{"formula": "Ruddlesden-Popper phase Ba2TiO4", "case": "(001) epilayer with -2% biaxial strain, sp. gr. I4/mmm", "xc": "DFT (LDA)", "remark": "not checked against measurements", "E(strained) − E(stress-free) [meV per formula unit]": 72.6, "average in-plane normal stress (positive in tension) [GPa]": -6.0}
{"formula": "a free-standing (110) film of 8 cation layers cut from polar orthorhombic (Pca21) HfO2", "case": "polar axis c, in-plane lattice relaxed, with areas as cut, bare", "xc": "r²SCAN+rVV10", "remark": "not checked against measurements", "average cation Bader charge in cation layer 1 from the surface (averaged over both surfaces) [e]": 2.58, "average cation Bader charge in cation layer 2 from the surface (averaged over both surfaces) [e]": 2.65, "average cation Bader charge in cation layer 3 from the surface (averaged over both surfaces) [e]": 2.66, "average cation Bader charge in cation layer 4 from the surface (averaged over both surfaces) [e]": 2.66}
{"formula": "methylated a-SiO2 representing SiOCH, with surface densities of 2.8 nm⁻² for Si-CH3 and 1.4 nm⁻² for OH", "case": "bis(2,4-dimethylpentadienyl)ruthenium adsorbed on a full inhibitor layer of acetic acid (bound by AcOH + OH* → C2H3O2* + H2O; 0.7 per nm²), 1.45 nm² periodic slab model", "xc": "transition-state theory on optB88-vdW//r²SCAN+rVV10", "remark": "not checked against measurements; one patch of a glass that a learned potential made; the slab may have a lower form; with estimated vibrations", "log10(k_des/s⁻¹) for molecular desorption at 150 °C": 10.3, "log10(k_des/s⁻¹) for molecular desorption at 250 °C": 12.0, "log10(k_des/s⁻¹) for molecular desorption at 350 °C": 13.1}
{"formula": "low-density amorphous InGaZnO4 (5.24 g/cm³)", "case": "O atom (bonded to 2 Ga and 1 Zn; 2.92 Å from the defect) at an O vacancy (charge 0; the missing O was bonded to 2 In and 1 Ga; nearest metals In at 2.4 Å, In at 2.5 Å, Ga at 3.1 Å, Ga at 3.4 Å and In at 3.5 Å)", "xc": "HSE06 on r²SCAN geometries", "remark": "such values missed their lab check; a learned potential made the glass", "¹⁷O quadrupolar coupling constant C_Q [MHz]": 4.69}
{"formula": "a 3-atom Ni cluster on Cu(100)", "case": "lowest form found, unreacted with the surface", "xc": "RPBE", "remark": "the same calculation in r2SCAN+rVV10 missed its lab check", "average adatom–adatom binding energy per atom of the cluster, isolated-adatom reference (positive = attractive) [eV]": 0.29, "energy cost of splitting off one atom as an isolated adatom [eV]": 0.43, "ΔE per atom relative to bulk metal [eV]": 0.88, "E_bind per atom, free-atom reference (positive = stable) [eV]": 3.25}
{"formula": "Ru(CO)4 on Al-terminated RuAl(100) with a preadsorbed C2H5 density of 3.7 × 10¹⁴ cm⁻²", "case": "periodic surface cell of 1.07 square nanometres", "xc": "rev-vdW-DF2", "remark": "it may split as it lands", "net charge of the adsorbed species by Bader analysis [e]": -2.20, "adsorbate-induced work function change [eV]": 0.59, "largest harmonic frequency of the adsorbed species [cm^-1]": 2012}
{"formula": "SiHN(CH3)2 adsorbed on CoSi(100) exposing both Co and Si atoms", "xc": "rev-vdW-DF2", "net charge of the adsorbed species by Bader analysis [e]": -0.03, "adsorbate-induced work function change, one adsorbate per 1.17 nm² [eV]": -0.77, "largest harmonic frequency of the adsorbed species [cm^-1]": 3025}
{"formula": "perovskite SrTiO3 with 1 Zn for Sr in 8 formula units", "case": "stress-free, space group Amm2, pseudocubic axes a ≤ b ≤ c", "xc": "DFT (LDA)", "remark": "not checked against measurements; omits the quantum motion that keeps real SrTiO3 non-polar; includes local shifts around the defects", "site-averaged Ti polar displacement δa [angstrom]": 0.000, "average polar displacement of Ti along b [angstrom]": 0.099, "average c-axis polar displacement of titanium atoms [angstrom]": 0.099}
{"formula": "gas-phase DI process e⁻ + Mo(CO)2 → 2e⁻ + Mo(CO)⁺ + CO", "xc": "PBE0-D3(BJ)//ωB97X-D3(BJ)", "remark": "not checked against measurements; a ground state's spin is unsure", "minimum energy thermochemically required for the reaction at 0 K [eV]": 8.34}
{"formula": "RuHOF3* → RuOF3* + H* on Ru(0001)", "xc": "optB88-vdW//rev-vdW-DF2", "remark": "the same calculation in rev-vdW-DF2 missed its lab check; further bonds break past the saddle", "energy barrier for the surface reaction from the adsorbed initial state [eV]": 0.45}
{"formula": "polar o-ZrO2 with 6.25% of the cations replaced by Sn", "case": "zero external stress, one Zr30Sn2O64 SQS supercell, one domain, index 1 for the long axis and 3 for the polar axis, pointing along P relative to fluorite", "xc": "r²SCAN+rVV10", "remark": "not checked against measurements", "33 component of the piezoelectric stress tensor e [C/m²]": -2.04, "31 component of the piezoelectric stress tensor e [C/m²]": -2.41, "32 component of the piezoelectric stress tensor e [C/m²]": -2.15, "15 component of the piezoelectric stress tensor e [C/m²]": -0.36, "24 component of the piezoelectric stress tensor e [C/m²]": 0.62}
{"formula": "the fcc Cu(111) / Os2Al3-type Os2Al3(110) junction", "case": "listed from the bottom up, matched at 12:2 surface cells, strained by up to 2.3%, each crystal's close-packed rows turned from the last one's by 12°", "xc": "DFT (r2SCAN)", "remark": "this method missed its lab check; an idealized interface", "Cu/Os2Al3 work of adhesion, Cu lower and Os2Al3 upper [J/m²]": 3.17}
{"formula": "reaction Ni(PF3)4(g) + Al(CH3)3(g) + 3/2 H2(g) → NiAl(s) + 4 PF3(g) + 3 CH4(g)", "xc": "rev-vdW-DF2", "remark": "this method missed its lab check, putting depositions too far uphill", "reaction energy (electronic) [eV]": -1.42, "reaction free energy at 200 °C with each gas at 1 bar [eV]": -3.67, "reaction free energy at 300 °C with each gas at 1 bar [eV]": -4.13, "reaction free energy at 400 °C with each gas at 1 bar [eV]": -4.58}
{"formula": "gas-phase reaction SiH(CH3)3 + HCl → SiCl(CH3)3 + H2", "xc": "transition-state theory with Eckart tunneling on ωB97M-V//ωB97X-D3(BJ)", "remark": "this method missed its lab check on rates", "base-10 logarithm of the high-pressure-limit probability of reaction per collision at 100 °C": -21.4, "base-10 logarithm of the high-pressure-limit probability of reaction per collision at 200 °C": -17.7, "base-10 logarithm of the high-pressure-limit probability of reaction per collision at 300 °C": -15.2, "base-10 logarithm of the high-pressure-limit probability of reaction per collision at 400 °C": -13.5}
{"formula": "zincblende aluminum arsenide", "sg": "F-43m, no. 216", "case": "H_{i}, +1 charge state, 1 × 10²⁰ defects per cm³, excluding phonon scattering by free carriers", "xc": "r²SCAN + T-matrix and Boltzmann transport", "remark": "this method missed its lab check on dopants that give free carriers; the defect's scattering is probably a little low; rough, as an atom is too loosely held to be harmonic", "reduction in lattice thermal conductivity at 300 K [%]": 65, "additional thermal resistivity at 300 K [m K/kW]": 18}
{"formula": "PH3 neutral loss (TaCl5(PH3)⁻ → TaCl5⁻, gas phase)", "xc": "ωB97M-V//ωB97X-D3(BJ)", "remark": "not checked against measurements; far from the other functionals", "reaction energy for dissociation at 0 K [eV]": 0.43}
{"formula": "tetragonal titanium trialuminide (Al3Ti)", "sg": "I4/mmm, no. 139", "case": "freestanding 0.46 nm (112) film, D022 structure, 2 atomic layers", "xc": "DFT (r2SCAN)", "remark": "this method missed its lab check on elements' work functions; magnetic here, unlike the bulk, perhaps spuriously", "workfunction ϕ [eV]": 4.18}
{"formula": "the gas-phase reaction AlH2(OEt) → AlH3 + MeCHO", "xc": "ωB97M-V//PBE0-D3(BJ)", "remark": "not checked against measurements; the saddle lies below the separated products", "enthalpy of activation, ΔH‡, at T = 298 K for one step [kJ/mol]": 147.9, "one-step free-energy barrier, ΔG‡, at T = 298 K and p = 1 bar [kJ/mol]": 150, "one-step free-energy barrier, ΔG‡, at T = 500 K and p = 1 bar [kJ/mol]": 150, "one-step free-energy barrier, ΔG‡, at T = 700 K and p = 1 bar [kJ/mol]": 150}
{"formula": "bare W(110)", "case": "reaction AlMe2(OiPr) → AlMe(OiPr)* + Me* (AlMe2(OiPr) = isopropoxodimethylaluminium) at a full inhibitor layer of acetic acid (bound by AcOH → C2H3O2* + ½ H2; 7.4 per nm²), 1.48 nm² cell, gas at 10 Pa", "xc": "transition-state theory on r²SCAN+rVV10", "remark": "not checked against measurements; from a constrained structure, not a true saddle; the final products' energy is unknown; the inhibitors move aside, over an unknown barrier; with estimated vibrations", "log10 of the net rate per site in s⁻¹ at 150 °C, for this reaction in the absence of competing ones": -68.0, "log10 of the net rate per site in s⁻¹ at 250 °C, for this reaction in the absence of competing ones": -53.6, "log10 of the net rate per site in s⁻¹ at 350 °C, for this reaction in the absence of competing ones": -45.4}
{"formula": "reaction in water with HBr and Ti(OH)3(NHTi(OH)3) as reactants and Ti(OH)3(NH2) and TiBr(OH)3 as products", "case": "solutes in molecular (undissociated) form, 1 M in pure water, implicit solvation only", "xc": "PBE0-D3(BJ)/SMD//B3LYP-D4", "remark": "checked against only a few measurements", "reaction free energy at 25 °C [kJ/mol]": -113.4}
{"formula": "ferroelectric LiTaO3", "sg": "R3c", "case": "interstitial As", "xc": "DD-RSH-CAM", "remark": "the guest may have taken a host atom's site", "shortest As–O separation, defect charge +3 [angstrom]": 1.84}
{"formula": "clean Ru(0001) vs. amorphous SiO2 with 4.1 OH/nm²", "case": "initial uptake of bis(ethylcyclopentadienyl)ruthenium after the inhibitor acetic acid (100 Pa; a full layer wherever it stays), precursor gas at 10 Pa", "xc": "transition-state theory on rev-vdW-DF2//r²SCAN+rVV10 (no better than guessing on published processes)", "remark": "this method missed its lab check on sticking probabilities; first steps on ideal surfaces, not a film's selectivity; one patch of a glass that a learned potential made; the slab has a lower form; this approach missed its lab check on selectivity; uptake on Ru(0001) is rough", "base-10 logarithm of the uptake rate on Ru(0001) relative to SiO2 at 150 °C": -10.6}
{"formula": "amorphous In-Zn mixed oxide with a molar In-to-Zn ratio of 1:1", "case": "O atom (bonded to 3 In and 1 Zn at 1.97 to 2.22 Å), melt-quench model no. 3, without defects", "xc": "r²SCAN with semicore states", "remark": "such values missed their lab check; a learned potential made the glass", "¹⁷O quadrupolar coupling constant C_Q [MHz]": -1.87}
{"formula": "the gas-phase reaction SiH(NMe2)3 + NH3 → Si(NH2)(NMe2)3 + H2", "xc": "r²SCAN-D4//PBE0-D3(BJ)", "remark": "not checked against measurements; the barrier from the reactants' complex may be much higher", "enthalpy of activation at 298 K (one step, relative to separated reactants) [kJ/mol]": 151.5}